| Formula | Space group | Case | Method | Remark | Result |
|---|---|---|---|---|---|
| rutile GeO2 | P42/mnm | Co on Ge's site, net spin 2 μB at charge -1 and 3 μB at charge -2, in a metastable form at charge -1 | HSE06 | a lower electronic state was found; such values missed their lab check | energy released on relaxing charge state -1 from the equilibrium geometry of charge state -2 to its own 1.08 eV; Huang–Rhys factor on the q = -1 potential energy surface, starting from the q = -2 structure 15; energy of the effective phonon mode at charge -1, 1D configuration coordinate for the -1/-2 transition 68 meV; energy released on relaxing charge state -2 from the equilibrium geometry of charge state -1 to its own 1.15 eV; Huang–Rhys factor on the q = -2 potential energy surface, starting from the q = -1 structure 16; energy of the effective phonon mode at charge -2, 1D configuration coordinate for the -1/-2 transition 65 meV |
| bixbyite indium sesquioxide | - | V_O–V_In pair, on the In site with 6 O neighbours at a mean 2.19 Å, net spin 1 μB at charge +2 and 0 μB at charge +1 | HISS | one charge is never the lowest (negative U); the host also self-traps holes; such barriers missed their lab check, and real ones can be far lower | classical barrier to hole trapping by the defect in charge state +1, from configuration-coordinate curves 0.05 eV; Marcus-theory energy barrier to hole capture, initial charge +1 0.04 eV |
| bare AlAs(110) | - | reaction As4(g) → As4* (adsorption of a growth species), 1.36 nm² cell | r2SCAN+rVV10 | not checked against measurements | E_adsorption (negative means bound) -0.86 eV |
| reaction MoCp2Cl2* → MoCpCl2* + (Cp)* on Mo(110) precovered with 11.4 H per nm² | - | 1.75 nm² cell | optB88-vdW//rev-vdW-DF2 | the same calculation in rev-vdW-DF2 missed its lab check on clean surfaces' barriers; the clean surface's value is doubtful; the clean surface was searched harder than the layer; DFT didn't follow the whole path; it binds differently on the clean surface | change in apparent activation energy relative to the clean surface, both measured from the gas phase 1.95 eV |
| fluorinated α-Al2O3(0001), with 10.2 F per nm² | - | reaction Al(NH2)2* + F* → Al vacancy + AlF(NH2)2(g) at a top Al atom (originally bonded to 3 F and 3 O), in a rebuilt form of the surface, 1.37 nm² cell | r2SCAN+rVV10 | not checked against measurements; the surface has many rebuilt forms, and lower ones may exist | ΔE_des of the etch product 6.44 eV |
| cubic gallium(III) antimonide (GaSb) | F-43m | in compression along [110], other stresses relaxed | r2SCAN | - | (V − V_0)/V_0 at 0.8% strain in compression -0.5 %; (V − V_0)/V_0 at 2% strain in compression -1.1 %; (V − V_0)/V_0 at 4% strain in compression -2.3 %; (V − V_0)/V_0 at 6% strain in compression -3.5 %; (V − V_0)/V_0 at 8% strain in compression -4.7 %; (V − V_0)/V_0 at 10% strain in compression -5.9 % |
| aluminium nitride (AlN) | - | point defect Os_Al, charge 0, spin 1/2, about Cs symmetry, nucleus: Al with 4 N at 1.88 to 1.91 Å, 3.25 Å from the atom with the most spin | DD-PBE0 on HSE06 geometries | the isotropic part lacks core polarization | isotropic ²⁷Al HFCC 11.3 MHz; ²⁷Al dipolar hyperfine coupling b (A_∥ = a_iso + 2b) 0.72 MHz |
| α-cristobalite SiO2(101) with a single-silanol density of 4.9 nm⁻² | - | band of the Hf-O stretch of OH bonded to Hf (mixed with the motion of the slab's own bonds; the highest in wavenumber of 3 such; one mode per cell) at the reacting site before the step Hf-O-H* + InMe3 → Hf-O-InMe2* + CH4 (earlier: HfCl4 binds at O-H and loses Cl as HCl, then H2O replaces the grafted group's Cl with OH, releasing HCl (three times)), 1.6 nm² cell | r2SCAN+rVV10 | - | average length of the bonds undergoing the stretching vibration 1.916 Å; k_∥ (Cartesian, interatomic, along the bond) 25.1 eV/Å² |
| amorphous phase of In-Ga-Zn-O with 1:1:2 cation stoichiometry | - | Zn atom (neighbours O at 1.90 and 1.95 Å; nearest metal Ga at 2.82 Å; 1.78 Å from the defect) at an O vacancy with one H 3.4 Å away (charge 0; as H on metal; the missing O was bonded to 1 Ga and 3 Zn; the metals nearest to the vacant site are Zn at 1.8 Å, Ga at 1.8 Å, Zn at 2.9 Å, Zn at 3.4 Å and Zn at 3.4 Å) | LAK on r2SCAN geometries | a learned potential made the glass; this form is never the stable one in HSE06 | s contribution to the local spin moment in the PAW sphere 0.059 electrons; atomic p spin population (PAW sphere) 0.057 electrons; n_d↑ − n_d↓ in the atom's PAW sphere 0.015 electrons |
| clean InAs(110) | - | recoil ejection of In from the surface, kick along the outward normal to the In atom, which has 3 In-As bonds to the surface and lies 0.72 Å below the highest atom, 1.57 nm² cell at 0 K | RPBE on r2SCAN geometries | not checked against measurements | unrelaxed removal energy of neutral In (all atoms fixed) 4.61 eV |
| gallium mononitride (GaN) | - | Sn_Ga–In_Ga pair, charge +1, atom: N with 2 Ga at 1.94 to 1.95 Å, 1 Sn at 2.04 Å and 1 In at 2.13 Å, 2.0 Å from the defect | r2SCAN ΔSCF | such values missed their lab check | change in nitrogen 1s binding energy from its perfect-crystal value 0.57 eV; initial-state term of ΔE_B(N 1s) (defective minus perfect crystal) 0.67 eV; final-state term of the N 1s CLS (referenced to the defect-free bulk) -0.10 eV |
| SiH3N(C(CH3)(NCH(CH3)2))(CH(CH3)2) adsorbed on Cu(111) | - | - | rev-vdW-DF2 | a lower, chelated state may have been missed | zero-point energy change on adsorption (ΔZPE) -0.06 eV; net adsorbate charge (Bader partitioning of the electron density) -0.09 e; adsorption-induced work function change at a coverage of one adsorbate per 1.41 nm² -1.31 eV; ω_max of the adsorbate (harmonic) 3121 1/cm |
| amorphous phase of In-Ga-Zn-O with 2:1:3 cation stoichiometry | - | O atom (bonded to 1 In, 2 Ga and 1 Zn at 1.93 to 2.18 Å), defect-free, quenched sample 4 | r2SCAN with semicore states | such values missed their lab check; a learned potential made the glass | electric quadrupole coupling constant C_Q of the O-17 nucleus -2.19 MHz |
| t-Hf0.25Zr0.75O2:Gd (P42/nmc) with 12.5% Gd on the cation sublattice and 3.12% charge-compensating V_O on the O sublattice | - | stress-free, one quasi-random Zr21Hf7Gd4O62 cell | HSE06 on r2SCAN+rVV10 geometries | not checked against measurements; the polar phase is strongly distorted; a more distorted form of the stress-free polar phase is lower; 4f levels left out | highest occupied state relative to that of the ferroelectric Pca2_1 phase (anion alignment) -0.10 eV; ΔE_CBM vs polar Pca21 phase (anion alignment) 0.30 eV |
| w-AlN:Y with Y at 8.33% of cation sites | - | (0001) film at +3% biaxial strain, one quasi-random Al44Y4N48 cell, lowest unconstrained path found for polarization reversal in 48 formula units | HSE06 on r2SCAN+rVV10 geometries | - | calculated band gap E_g (at the transition state) 4.22 eV |
| polar orthorhombic Hf0.5Zr0.5O2(111) thin film (space group Pca2_1) with iridium (111) top and bottom electrodes shorted together | - | 6 cation planes thick, ordered alloy, fcc Ir strained to fit the film, abrupt single-domain model, polarization counted from cubic fluorite, with 1 O removed for each outermost cation at its top interface, polarized toward the top interface | RPBE on r2SCAN+rVV10 geometries | not checked against measurements | out-of-plane electric field in the film (negative when opposite to the polarization) -3.8 MV/cm |
| orthorhombic tritantalum pentanitride (Ta3N5) | Cmcm | point defect Na_Ta, on the 4c site with 6 N neighbours at a mean 2.08 Å | r2SCAN with HSE06 band edges | a charge may not be stable | ZPL energy for hole capture by the -1 charge state 1.42 eV; Franck-Condon shift d_FC for capture of a hole by a center of charge -1 0.70 eV; mean energy of the phonons coupled to hole capture by a centre of charge -1 104 meV; classical hole capture barrier (q = -1) 0.18 eV; emission bandwidth at room temperature for hole capture by a center of charge -1 0.65 eV |
| low-density amorphous InGaZnO4 (5.24 g/cm³) | - | O atom (bonded to 2 In and 1 Ga; 3.10 Å from the defect) at an O vacancy with one H 2.4 Å away (charge -1; as H on metal; the missing O was bonded to 1 Ga and 2 Zn; the metals nearest to the vacant site are Zn at 1.5 Å, Ga at 1.6 Å, Zn at 1.6 Å, Zn at 3.5 Å and Ga at 3.6 Å) | r2SCAN | not checked against measurements; a learned potential made the glass; metals trap two of the electrons, and in HSE06 such forms are almost never as stable as charge +1; without the cell's charged background, about 0.2 eV higher per unit of positive charge; with the core hole its sign may differ | initial-state O 1s core-level binding energy shift relative to the O average in the defect-free film -0.59 eV; initial-state oxygen 1s core-electron binding energy minus that of the same atom without the defect -0.15 eV |
| germanium (Ge) | - | Si_Ge–N_Ge pair, in its lowest form at each charge | HSE06 | - | thermodynamic transition level ε(0/-1) relative to the valence band maximum at a hydrostatic volumetric strain of -1.5% 0.277 eV; thermodynamic transition level ε(0/-1) relative to the valence band maximum at a hydrostatic volumetric strain of +1.5% 0.302 eV; charge transition level ε(0/-1) relative to the VBM at -2% biaxial strain in the (001) plane, most favorable defect orientation 0.142 eV; charge transition level ε(0/-1) relative to the VBM at +2% biaxial strain in the (001) plane, most favorable defect orientation 0.116 eV; thermodynamic transition level (0/-1) relative to the valence band maximum, uniaxial stress along [110] giving -1% strain, energetically preferred orientation 0.201 eV; thermodynamic transition level (0/-1) relative to the valence band maximum, uniaxial stress along [110] giving +1% strain, energetically preferred orientation 0.231 eV |
| reaction Hf(CH3)2Cp2* → Hf(CH3)2(Cp)* + (Cp)* on Hf/N-terminated HfN(100) | - | - | harmonic transition-state theory on optB88-vdW//rev-vdW-DF2 | the same calculation in rev-vdW-DF2 missed its lab check on barriers; the saddle is mainly another motion than the bond's breaking | log10 of the site-normalized backward rate constant in s⁻¹ at unit coverages, 300 °C -11.6; log10 of the reaction probability per incident gas molecule at 300 °C -2.2 |
| cubic common salt (NaCl) | Fm-3m | in tension along [110], other stresses relaxed | HSE06 on r2SCAN geometries | the same calculation in r2SCAN missed its lab check; in r2SCAN an instability sets in before the peak | ideal tensile strength (ITS) estimate at the critical strain from r2SCAN 4.93 GPa |
| m-hafnium dioxide | - | Li_i–Sn_Hf pair, charge 0, spin 1/2, about C1 symmetry, nucleus: O with 3 Hf at 2.11 to 2.24 Å and 1 Sn at 2.20 Å, 2.2 Å from the atom with the most spin | HSE06 | this charge is never the stable one | isotropic ¹⁷O HFCC -68.4 MHz; electron–nuclear dipolar coupling constant T for ¹⁷O (A∥ = A_iso + 2T) -7.87 MHz; e²qQ/h for ¹⁷O -1.76 MHz; EFG asymmetry (V_xx − V_yy)/V_zz 0.27; spin density integrated over the atom's Voronoi cell 0.061 electrons; atomic s spin population ρ_s (PAW sphere) 0.007 electrons |
| zinc-blende SiGe | F-43m | Ag on Si's site, an ordered alloy, charge 0, spin 1/2, about Cs symmetry | PBEsol on HSE06 geometries | not the lowest state that a search found; not HSE06's ground state; may be spin-contaminated; sensitive to the k-mesh | spin population summed over all Ag atoms 0.11 electrons; spin population summed over all Ge atoms 0.56 electrons; spin population summed over all Si atoms 0.32 electrons |
| polar o-ZrO2 with 6.25% of the cations replaced by Ca and 3.12% of the O sites left vacant as compensation | - | (001) film at +2% biaxial strain, one quasi-random Zr30Ca2O62 cell, uniform polarization reversal with oxygen crossing the cation planes, through Pbcm | r2SCAN+rVV10 | the polar phase is strongly distorted | average anion displacement relative to the cations 0.845 Å; path-averaged Z* per anion -2.01 e |
| (0001) surface of LaF3 | - | ligand transfer F* + AlCl2(CH3) → Cl* + AlFCl(CH3), which hands Cl to a top La atom (originally bonded to 9 F), 1.33 nm² cell | transition-state theory on r2SCAN+rVV10 | this method missed its lab check on barriers; a higher saddle may lie on the way; a lower path may exist; other bonds change too; the products lie above the transition state | log10 of the rate coefficient in s⁻¹ for crossing the activation barrier from the adsorbed state, 150 °C 1.9; log10 of the rate coefficient in s⁻¹ for crossing the activation barrier from the adsorbed state, 250 °C 3.9; log10 of the rate coefficient in s⁻¹ for crossing the activation barrier from the adsorbed state, 350 °C 5.2 |
| gas-phase dissociative ionization e⁻ + NbO(OH)(OiPr)2 → NbO(OH)(OiPr) + OiPr⁺ (rearranged) + 2 e⁻ | - | - | ωB97M-V//ωB97X-D3(BJ) | not checked against measurements | reaction threshold energy from thermochemistry at 0 K 10.24 eV |
| inward diffusion of O at the Si-terminated NbSi2(10-12) surface | - | the most weakly bound atom of an adsorbed layer of 4.9 O atoms/nm² (5 per cell), with the others left on the surface, from its most stable site up to 2.15 Å deep to that 2.15 to 4.3 Å deep | rev-vdW-DF2 | not checked against measurements; not the effective barrier, as the route passes a lower minimum that would trap the atom | transition-state energy relative to the initial state, excluding zero-point energy 2.27 eV |
| BCl3(ads) on bare monoclinic-phase ZrO2(001) | - | coverage 0.93 per nm², intact | r2SCAN+rVV10 | the surface is metastable, as it has a lower form; at best metastable, as a reacted form is lower in r2SCAN+rVV10; a bond of the surface opens | E_def,surf 1.59 eV; molecular deformation energy on adsorption 2.85 eV; interaction energy of adsorbate and substrate frozen in their adsorbed geometries -7.51 eV; E_ads,nl (nonlocal dispersion part of the adsorption energy) -0.46 eV; ΔE_ZPE on adsorption 0.03 eV; ω_max of the adsorbate (harmonic) 1157 1/cm |
| F on O's site in amorphous Ga-Zn oxide (Ga:Zn = 1:1) | - | at an O site originally bonded to Ga at 1.83 Å, Ga at 1.84 Å, Zn at 1.98 Å | DD-PBE0 | a learned potential made the glass; not checked against measurements; one site in one model; includes a lasting rearrangement of the glass | Fermi level, counted upwards from the conduction band minimum, at which the ion takes two electrons and parts into a neutral O vacancy and a distant ion (charge +1) -0.57 eV |
| GaN, layered hexagonal, buckling suppressed by constraint, Lu dopant on 33.3% of cation sites | - | clamped to the wurtzite phase's (0001) plane at -1% biaxial strain, one quasi-random Ga32Lu16N48 cell | LDA | the same calculation in HSE06 missed its lab check | calculated band gap E_g (counting any defect levels) 1.81 eV |
| vapor-phase oxidative addition (OA) step Pt(CH3)2(CO)2 + CH3OH → PtH(CH3O)(CH3)2(CO)2 | - | - | ωB97M-V//ωB97X-D3(BJ) | this method missed its lab check on activation energies | enthalpic barrier at 298 K from infinitely separated reactants along the singlet reaction path 280.8 kJ/mol |
| polar o-Hf0.5Zr0.5O2 with 12.5% of the cations replaced by Tb and 3.12% of the O sites left vacant as compensation | - | stress-free, one quasi-random Hf14Zr14Tb4O62 cell, uniform polarization reversal with oxygen crossing the cation planes, through Pbcm | r2SCAN+rVV10 | not checked against measurements | polarisation switching barrier 165.0 meV per formula unit; ΔE(reversed − initial), same dopant site occupancy 25.2 meV per formula unit; half the switched polarization along c 70.0 μC/cm² |